{"compound": "NaCa3RuO6", "space_group": "R-3c", "system": "at 300 K", "method": "r²SCAN", "cutoff frequency for 50% of the phonon heat transport [cm^-1]": 79, "cutoff frequency for 90% of the phonon heat transport [cm^-1]": 220}